Q: What does r²SCAN+rVV10 give for B3-type AlN with Cr at 8.33% cation-site occupancy (no applied stress, one SQS realization with cell contents Al44Cr4N48)?
A: The effective CN of Al is 4.0, the average bond length lav of Al is 1.891 Å, the effective CN of Cr is 3.9, the average bond length lav of Cr is 1.944 Å, the effective CN of N is 4.0 and the average bond length lav of N is 1.895 Å.

Task: estimate the r²SCAN+rVV10 result for wurtzite AlN with Ca on 8.33% of the cation sites and Si on 8.33% of the cation sites ((0001) film at +1% biaxial strain, one quasi-random Al40Ca4Si4N48 cell).
Answer: effective CN of Al 3.9, average bond length lav of Al 1.900 Å, effective CN of Ca 4.0, average bond length lav of Ca 2.231 Å, effective CN of Si 3.9 and average bond length lav of Si 1.792 Å

Q: What does r²SCAN+rVV10 give for wz-AlN:Mg,Ti with 8.33% Mg and 8.33% Ti as percentages of all cation sites (film orientation (0001), +3% biaxial strain, Al40Mg4Ti4N48 simulation cell, one quasi-random structure)?
A: The effective CN of Al is 4.0, the average bond length lav of Al is 1.916 Å, the effective CN of Mg is 4.0, the average bond length lav of Mg is 2.080 Å, the effective CN of Ti is 3.9 and the average bond length lav of Ti is 1.948 Å.

Q: What does r²SCAN+rVV10 give for rock salt Al0.67Sc0.33N with Mg on 6.25% of the cation sites and compensating vacancies on 2.08% of the N sites (stress-free, one quasi-random Al29Sc16Mg3N47 cell)?
A: The effective CN of Al is 5.7, the average bond length lav of Al is 2.062 Å, the effective CN of Sc is 5.8, the average bond length lav of Sc is 2.165 Å, the effective CN of Mg is 5.5 and the average bond length lav of Mg is 2.151 Å.

Q: What does r²SCAN+rVV10 give for t-phase HfO2 (space group P42/nmc) with 6.25 cation% Al and 6.25 cation% Ta (lattice-matched to the polar phase's (001) plane under +2% biaxial strain, own minimum-energy orientation, cation disorder from a single Hf28Al2Ta2O64 SQS) (remark: the tetragonal cell is distorted, and is tetragonal only on average)?
A: The effective CN of Al is 4.0, the average bond length lav of Al is 1.811 Å, the effective CN of Hf is 6.1, the average bond length lav of Hf is 2.111 Å, the effective CN of Ta is 5.9 and the average bond length lav of Ta is 2.007 Å.

Task: estimate the r²SCAN+rVV10 result for AlN in the flat-layer P6_3/mmc-type hexagonal structure (planarity imposed), 50% of cation sites occupied by Cr (no applied stress, one SQS realization with cell contents Al24Cr24N48).
Answer: effective CN of Al 4.8, average bond length lav of Al 1.955 Å, effective CN of Cr 4.9, average bond length lav of Cr 2.016 Å, effective CN of N 4.8 and average bond length lav of N 1.984 Å

Task: estimate the r²SCAN+rVV10 result for wz-AlN:Mg,Ta with 16.7% Mg and 8.33% Ta as percentages of all cation sites (film orientation (0001), +1% biaxial strain, Al36Mg8Ta4N48 simulation cell, one quasi-random structure).
Answer: effective CN of Al 3.9, average bond length lav of Al 1.902 Å, effective CN of Mg 3.9, average bond length lav of Mg 2.058 Å, effective CN of Ta 3.9 and average bond length lav of Ta 1.948 Å

Q: What does r²SCAN+rVV10 give for wurtzite AlN with Sc on 16.7% of the cation sites (stress-free, one quasi-random Al40Sc8N48 cell)?
A: The effective CN of Al is 4.0, the average bond length lav of Al is 1.898 Å, the effective CN of Sc is 4.0, the average bond length lav of Sc is 2.064 Å, the effective CN of N is 3.9 and the average bond length lav of N is 1.915 Å.

Task: estimate the r²SCAN+rVV10 result for layered hexagonal (held flat) AlN with Y on 4.17% of the cation sites (stress-free, one quasi-random Al46Y2N48 cell).
Answer: effective CN of Al 4.6, average bond length lav of Al 1.951 Å, effective CN of Y 4.9, average bond length lav of Y 2.183 Å, effective CN of N 4.6 and average bond length lav of N 1.955 Å

Task: estimate the r²SCAN+rVV10 result for vacancy-compensated Hf-doped AlN in the layered hexagonal phase, kept flat, with 12.5% Hf and 4.17% vacancies per cation site (no applied stress, one SQS realization with cell contents Al40Hf6N48).
Answer: effective CN of Al 4.5, average bond length lav of Al 1.948 Å, effective CN of Hf 4.8, average bond length lav of Hf 2.071 Å, effective CN of N 4.3 and average bond length lav of N 1.963 Å

Q: What does r²SCAN+rVV10 give for Ca/Ti co-doped rocksalt AlN with 12.5% Ca and 12.5% Ti on the cation sites (no applied stress, one SQS realization with cell contents Al36Ca6Ti6N48)?
A: The effective CN of Al is 5.7, the average bond length lav of Al is 2.051 Å, the effective CN of Ti is 5.7, the average bond length lav of Ti is 2.067 Å, the effective CN of Ca is 5.9 and the average bond length lav of Ca is 2.240 Å.

Task: estimate the r²SCAN+rVV10 result for zb-Al0.75Sc0.25N:O (12.5% of anion sites) with compensating cation vacancies (4.17% of cation sites) (no applied stress, one SQS realization with cell contents Al34Sc12N42O6).
Answer: effective CN of Al 4.0, average bond length lav of Al 1.892 Å, effective CN of Sc 4.0, average bond length lav of Sc 2.057 Å, effective CN of N 3.8 and average bond length lav of N 1.929 Å

Task: estimate the r²SCAN+rVV10 result for zinc blende AlN co-doped with 16.7% Ca and 16.7% Zr on the cation sites (no applied stress, one SQS realization with cell contents Al32Ca8Zr8N48).
Answer: effective CN of Al 3.9, average bond length lav of Al 1.912 Å, effective CN of Zr 4.0, average bond length lav of Zr 2.070 Å, effective CN of Ca 4.0 and average bond length lav of Ca 2.286 Å

Task: estimate the r²SCAN+rVV10 result for wz-AlN:Zn,Ti with 16.7% Zn and 16.7% Ti as percentages of all cation sites (film orientation (0001), +2% biaxial strain, Al32Zn8Ti8N48 simulation cell, one quasi-random structure).
Answer: effective CN of Al 3.9, average bond length lav of Al 1.906 Å, effective CN of Zn 3.9, average bond length lav of Zn 2.043 Å, effective CN of Ti 3.9 and average bond length lav of Ti 1.934 Å

Task: estimate the r²SCAN+rVV10 result for wz-AlN:Ca,Sn with 4.17% Ca and 4.17% Sn as percentages of all cation sites (no applied stress, one SQS realization with cell contents Al44Ca2Sn2N48).
Answer: effective CN of Al 4.0, average bond length lav of Al 1.896 Å, effective CN of Ca 4.0, average bond length lav of Ca 2.223 Å, effective CN of Sn 4.0 and average bond length lav of Sn 2.043 Å

Q: What does r²SCAN+rVV10 give for polar orthorhombic (Pca21) HfO2 with Al on 6.25% of the cation sites and F on 3.12% of the anion sites (stress-free, one quasi-random Hf30Al2O62F2 cell)?
A: The effective CN of Al is 5.1, the average bond length lav of Al is 1.914 Å, the effective CN of Hf is 6.6, the average bond length lav of Hf is 2.124 Å, the effective CN of O is 3.3 and the average bond length lav of O is 2.109 Å.

Q: What does r²SCAN+rVV10 give for rock salt AlN with Ga on 66.7% of the cation sites (stress-free, one quasi-random Ga32Al16N48 cell)?
A: The effective CN of Al is 6.0, the average bond length lav of Al is 2.051 Å, the effective CN of Ga is 6.0, the average bond length lav of Ga is 2.090 Å, the effective CN of N is 6.0 and the average bond length lav of N is 2.076 Å.

Q: What does r²SCAN+rVV10 give for layered hexagonal (held flat) AlN with B on 16.7% of the cation sites, with the dopants confined to every second basal plane (stress-free, Al40B8N48 cell)?
A: The effective CN of Al is 4.3, the average bond length lav of Al is 1.916 Å, the effective CN of B is 3.2, the average bond length lav of B is 1.547 Å, the effective CN of N is 3.4 and the average bond length lav of N is 1.788 Å.

Task: estimate the r²SCAN+rVV10 result for ZrO2 (polar orthorhombic, Pca2_1) co-doped with Al on 6.25% and Ge on 3.12% of cation sites, with charge-compensating vacancies on 1.56% of the O sublattice (no applied stress, one SQS realization with cell contents Zr29Al2GeO63) (remark: the polar phase is strongly distorted).
Answer: effective CN of Al 4.9, average bond length lav of Al 1.891 Å, effective CN of Zr 6.4, average bond length lav of Zr 2.133 Å, effective CN of Ge 5.7 and average bond length lav of Ge 1.896 Å

Q: What does r²SCAN+rVV10 give for Hf0.5Zr0.5O2 (polar orthorhombic, Pca2_1) co-doped with La on 3.12% and Al on 3.12% of cation sites, with charge-compensating vacancies on 1.56% of the O sublattice (no applied stress, one SQS realization with cell contents Hf15Zr15LaAlO63)?
A: The effective CN of Al is 4.7, the average bond length lav of Al is 1.903 Å, the effective CN of O is 3.3 and the average bond length lav of O is 2.128 Å.

Q: What does r²SCAN+rVV10 give for AlN in the flat-layer P6_3/mmc-type hexagonal structure (planarity imposed), 16.7% of cation sites occupied by La (no applied stress, one SQS realization with cell contents Al40La8N48)?
A: The effective CN of Al is 4.0, the average bond length lav of Al is 1.944 Å, the effective CN of La is 4.7, the average bond length lav of La is 2.349 Å, the effective CN of N is 3.6 and the average bond length lav of N is 1.950 Å.

Task: estimate the r²SCAN+rVV10 result for AlN in the flat-layer P6_3/mmc-type hexagonal structure (planarity imposed), 25% of cation sites occupied by Sc (in-plane lattice fixed to that of wurtzite (0001) at +3% biaxial strain, one Al36Sc12N48 special quasirandom structure).
Answer: effective CN of Al 4.2, average bond length lav of Al 1.924 Å, effective CN of Sc 4.7, average bond length lav of Sc 2.079 Å, effective CN of N 4.2 and average bond length lav of N 1.956 Å

Q: What does r²SCAN+rVV10 give for AlN (wurtzite), Fe content 16.7% of cation sites (no applied stress, one SQS realization with cell contents Al40Fe8N48) (remark: an electronic state is unsure)?
A: The effective CN of Al is 4.0, the average bond length lav of Al is 1.891 Å, the effective CN of Fe is 4.0, the average bond length lav of Fe is 1.964 Å, the effective CN of N is 4.0 and the average bond length lav of N is 1.901 Å.

Q: What does r²SCAN+rVV10 give for HfO2:Al (6.25 cat%) in the monoclinic P21/c phase with compensating V_O on 1.56% of sites (lattice-matched to the polar phase's (001) plane under +1% biaxial strain, own minimum-energy orientation, cation disorder from a single Hf30Al2O63 SQS)?
A: The effective CN of Al is 5.2, the average bond length lav of Al is 1.916 Å, the effective CN of Hf is 6.6, the average bond length lav of Hf is 2.111 Å, the effective CN of O is 3.3 and the average bond length lav of O is 2.099 Å.